DFT results

When Mn6ZnSnN2 (P4/mmm) (+1% uniaxial strain along [100]) is calculated with PBEsol+DMFT, the largest long-lived d-shell local moment in the paramagnetic state is 3.153 Bohr magnetons and the max. instantaneous d moment is 3.405 Bohr magnetons.